First-principles data

According to HSE06, MgS in F$\bar{4}$3m, no. 216 has a computed smallest valence-to-conduction band separation at the same k-point of 4.53 eV and a crystal density of 2.06 g/cc. As measured, MgS (Fm-3m) has a density of 2.68 g/cm³ (pycnometry).
According to r2SCAN, Al$_{3}$LaZn in I4mm, no. 107 (spin-orbit: if heavy) has a minimum over directions of the phonon-limited resistivity ρ at 300 K (r2SCAN, with SOC correction if any) of 23.68 μΩ-cm, a r2SCAN electrical resistivity anisotropy ratio (max/min, including any SOC correction) of 1.30, a r2SCAN Ziman electron-phonon resistivity at 77 K, SOC-corrected where applicable of 3.82 μΩ-cm, a temperature coefficient of the phonon-limited resistivity at 300 K (r2SCAN, with any spin-orbit correction) of 0.372 % per K, a Drude momentum relaxation time of electrons at 300 K in r2SCAN, with any spin-orbit coupling correction included of 17.3 fs and a r²SCAN intraband plasma frequency with spin-orbit coupling correction, if any of 3.32 eV.
At the r²SCAN+rVV10 level, Br$_{2}$InRb in Pnma, no. 62 shows a magnetization M of 0.00 μB/atom.
According to HSE06, ordered Mg$_{0.375}$Zn$_{0.625}$O in P3m1, no. 156 has a magnetization M of 0.00 μB/atom.
According to r²SCAN+rVV10, Hf$_{3}$NdS$_{6}$ in Cmcm, no. 63 has a volume per atom of 22.4 Å3/atom.
At the r2SCAN level, C$_{2}$Re$_{3}$W in P$\bar{6}$m2, no. 187 shows a crystal density of 18.12 g/cc, an energy relative to competing phases of 14 meV atom⁻¹, a cohesive energy (E$_{coh}$) of 7.72 eV per atom and a DOS at the Fermi level of 0.23 per eV per atom.
At the HSE06+D3 level, InS$_{6}$Sb$_{3}$ in Cmc2$_{1}$, no. 36 shows a computed band gap of 1.99 eV.
According to r²SCAN+rVV10, with independent particles, Sc$_{2}$SeSi in I4$_{1}$/amd, no. 141 has a k$_{film}$(365 nm) of 2.05 and a film refractive index at 365 nm of 2.42.
At the r2SCAN level, Cu2InBSe4 in I-4 shows a crystal density of 5.73 g/cc, an energy relative to competing phases of 51 meV atom⁻¹ and a cohesive energy (E$_{coh}$) of 3.66 eV per atom.
According to HSE06, AgBa$_{4}$Hf$_{2}$Nb$_{4}$O$_{24}$Rb$_{3}$Zr$_{2}$ in Cmm2, no. 35 has a computed band gap of 3.73 eV.
At the r2SCAN level, HgMg$_{2}$S$_{3}$ in Fdd2, no. 43 shows a ΔH$_{f}$ of -1.16 eV per atom.
According to Boltzmann equation in r²SCAN, O$_{9}$Pa$_{2}$Th$_{2}$ in P$\bar{3}$m1, no. 164 (temperature: 300) has an isotropic average of the lattice thermal conductivity tensor at 300 K (Boltzmann transport, r2SCAN meta-GGA) of 5.88 W/(m·K), a lattice thermal conductivity along the least conductive direction at 300 K (r2SCAN) of 4.22 W/(m·K), a lattice thermal conductivity anisotropy κ$_{max}$/κ$_{min}$ at 300 K (r2SCAN) of 1.6, an average frequency-normalised phonon broadening at 300 K at the r2SCAN level of 2.5 % and a r2SCAN BTE coherent share of κ$_{lat}$ at 300 K of 10.85 %.